Calculated properties

## InBP₂, slab cut parallel to the (11-20) plane, thickness t ≈ 7 Å (ordered-cell indices)
DFT-r2SCAN results
calculated electronic band gap: 0.8 eV